DFT results

Q: What does r2SCAN meta-GGA give for an O atom (bonded to 2 In and 1 Ga; 3.91 Å from the defect) at interstitial H (charge -1; as H on metal; nearest metals Zn at 1.8 Å, In at 1.9 Å, Ga at 2.9 Å, Zn at 2.9 Å and In at 3.1 Å) in amorphous multicomponent oxide with In, Ga and Zn cations in a mole ratio of 1:4:1 (remark: such values missed their lab check; a learned potential made the glass; usually not the lowest form at this charge)?
A: The quadrupole coupling C_Q of ¹⁷O is 5.35 MHz and the field-gradient asymmetry η is 0.52.

Q: What does r2SCAN meta-GGA give for an O atom (bonded to 2 Ga and 1 Zn; 2.83 Å from the defect) at an O vacancy holding two H (charge +2; as one H on metal and a hydroxyl; the missing O was bonded to 2 Ga and 1 Zn; nearest metals Ga at 1.9 Å, Ga at 1.9 Å, Ga at 3.5 Å, Zn at 3.8 Å and Ga at 3.8 Å) in amorphous ternary oxide containing gallium and zinc in a mole ratio of 1 to 1 (remark: such values missed their lab check; a learned potential made the glass; includes a lasting rearrangement of the glass; the sign means little, as η is near 1)?
A: The quadrupole coupling C_Q of ¹⁷O is 4.97 MHz and the field-gradient asymmetry η is 0.95.

Task: estimate the r2SCAN with semicore states result for an O atom (bonded to 3 Ga at 1.79 to 1.95 Å) in Ga2O3 in the amorphous state (defect-free, quenched sample 8) (remark: such values missed their lab check; a learned potential made the glass).
Answer: quadrupole coupling C_Q of ¹⁷O 5.09 MHz

Task: estimate the r2SCAN with semicore states result for an O atom (bonded to 1 Ga and 3 Zn at 1.83 to 2.40 Å) in amorphous In-Ga-Zn oxide (In:Ga:Zn = 1:3:6) (defect-free, quenched sample 5) (remark: such values missed their lab check; a learned potential made the glass).
Answer: quadrupole coupling C_Q of ¹⁷O 3.23 MHz

Task: estimate the HSE06 on r2SCAN geometries result for an O atom (bonded to 1 In and 2 Ga; 3.61 Å from the defect) at interstitial H (charge -1; as a hydroxyl; nearest metals Ga at 2.3 Å, Ga at 2.5 Å, In at 2.5 Å, In at 3.2 Å and In at 3.2 Å) in amorphous ternary oxide containing indium and gallium in a mole ratio of 1 to 1 (remark: such values missed their lab check; a learned potential made the glass; metals trap two of the electrons, and in HSE06 such forms are almost never as stable as charge +1; includes a lasting rearrangement of the glass).
Answer: quadrupole coupling C_Q of ¹⁷O 5.59 MHz

Q: What does LAK on r2SCAN geometries give for an O atom (bonded to 4 In; to 3 In without the defect; 3.30 Å from the defect) at an O vacancy (charge +2; the missing O was bonded to 2 In and 1 Ga; nearest metals Ga at 2.0 Å, In at 2.5 Å, In at 3.0 Å, In at 3.2 Å and Ga at 3.4 Å) in amorphous ternary oxide containing indium and gallium in a mole ratio of 3 to 1 (remark: such values missed their lab check; a learned potential made the glass; includes a lasting rearrangement of the glass)?
A: The quadrupole coupling C_Q of ¹⁷O is 2.94 MHz.

Q: What does r2SCAN meta-GGA give for an O atom (bonded to 3 In and 1 Ga; 2.77 Å from the defect) at interstitial H (charge -1; as H on metal; nearest metals In at 1.7 Å, In at 2.7 Å, In at 2.9 Å, In at 3.3 Å and In at 3.4 Å) in amorphous ternary oxide containing indium and gallium in a mole ratio of 2 to 1 (remark: such values missed their lab check; a learned potential made the glass; usually not the lowest form at this charge; includes a lasting rearrangement of the glass)?
A: The quadrupole coupling C_Q of ¹⁷O is 2.45 MHz and the field-gradient asymmetry η is 0.14.

Task: estimate the r2SCAN with semicore states result for an O atom (bonded to 1 Ga and 3 Zn at 1.87 to 2.15 Å) in amorphous multicomponent oxide with In, Ga and Zn cations in a mole ratio of 1:3:2 (defect-free, quenched sample 6) (remark: such values missed their lab check; a learned potential made the glass).
Answer: quadrupole coupling C_Q of ¹⁷O 2.61 MHz

Q: What does LAK on r2SCAN geometries give for an O atom (bonded to 3 Ga at 1.88 Å) in amorphous ternary oxide containing gallium and zinc in a mole ratio of 2 to 1 (defect-free, quenched sample 3) (remark: such values missed their lab check; a learned potential made the glass)?
A: The quadrupole coupling C_Q of ¹⁷O is 5.44 MHz.

Q: What does r2SCAN meta-GGA give for an O atom (bonded to 1 In and 2 Ga; 3.56 Å from the defect) (the higher in coupling of 2 such) at an O vacancy holding two H (charge +2; as one H on metal and a hydroxyl; the missing O was bonded to 1 In, 1 Ga and 1 Zn; nearest metals Zn at 1.9 Å, Ga at 2.1 Å, In at 2.9 Å, Ga at 3.3 Å and Ga at 3.3 Å) in amorphous In-Ga-Zn oxide (In:Ga:Zn = 1:2:1) (remark: such values missed their lab check; a learned potential made the glass)?
A: The quadrupole coupling C_Q of ¹⁷O is 5.12 MHz and the field-gradient asymmetry η is 0.65.

Q: What does r2SCAN meta-GGA give for an O atom (bonded to 3 Ga; 2.57 Å from the defect) at interstitial H (charge -1; as a hydroxyl; nearest metals Ga at 2.5 Å, Ga at 2.6 Å, In at 2.6 Å, Ga at 2.8 Å and In at 2.8 Å) in amorphous ternary oxide containing indium and gallium in a mole ratio of 1 to 2 (remark: such values missed their lab check; a learned potential made the glass; metals trap two of the electrons, and in HSE06 such forms are almost never as stable as charge +1; includes a lasting rearrangement of the glass)?
A: The quadrupole coupling C_Q of ¹⁷O is 4.12 MHz and the field-gradient asymmetry η is 0.54.

Q: What does LAK on r2SCAN geometries give for an O atom (bonded to 3 Ga at 1.81 to 1.92 Å) in amorphous ternary oxide containing gallium and zinc in a mole ratio of 5 to 1 (defect-free, quenched sample 7) (remark: such values missed their lab check; a learned potential made the glass)?
A: The quadrupole coupling C_Q of ¹⁷O is 4.42 MHz.

Task: estimate the HSE06 on r2SCAN geometries result for an O atom (bonded to 3 Ga; 3.16 Å from the defect) at an O vacancy holding one H (charge +1; as H on metal; the missing O was bonded to 4 Ga; nearest metals Ga at 1.9 Å, Ga at 2.2 Å, Ga at 2.3 Å, Ga at 2.5 Å and Ga at 3.3 Å) in amorphous In-Ga oxide (In:Ga = 1:5) (remark: such values missed their lab check; a learned potential made the glass).
Answer: quadrupole coupling C_Q of ¹⁷O 4.48 MHz

Task: estimate the r2SCAN meta-GGA result for an O atom (bonded to 1 In and 3 Zn; 3.74 Å from the defect) at an O vacancy (charge +2; the missing O was bonded to 1 In, 1 Ga and 1 Zn; nearest metals Ga at 1.9 Å, Zn at 2.0 Å, In at 2.6 Å, Ga at 3.3 Å and Ga at 3.3 Å) in amorphous multicomponent oxide with In, Ga and Zn cations in a mole ratio of 2:1:2 (remark: such values missed their lab check; a learned potential made the glass; includes a lasting rearrangement of the glass).
Answer: quadrupole coupling C_Q of ¹⁷O 2.08 MHz and field-gradient asymmetry η 0.62

Task: estimate the HSE06 on r2SCAN geometries result for an O atom (bonded to 3 In and 1 Zn; 3.57 Å from the defect) at an O vacancy holding one H (charge +1; as H on metal; the missing O was bonded to 3 In and 1 Ga; nearest metals Ga at 1.7 Å, In at 2.4 Å, In at 2.4 Å, In at 2.8 Å and Zn at 3.5 Å) in amorphous multicomponent oxide with In, Ga and Zn cations in a mole ratio of 5:1:6 (remark: such values missed their lab check; a learned potential made the glass; the sign means little, as η is near 1).
Answer: quadrupole coupling C_Q of ¹⁷O 2.48 MHz

Q: What does LAK on r2SCAN geometries give for an O atom (bonded to 2 In and 2 Ga; 3.98 Å from the defect) at interstitial H (charge -1; as H on metal; nearest metals Ga at 1.7 Å, In at 2.1 Å, In at 2.1 Å, In at 2.9 Å and Ga at 3.2 Å) in amorphous In-Ga-Zn oxide (In:Ga:Zn = 3:2:1) (remark: such values missed their lab check; a learned potential made the glass; usually not the lowest form at this charge)?
A: The quadrupole coupling C_Q of ¹⁷O is -3.18 MHz.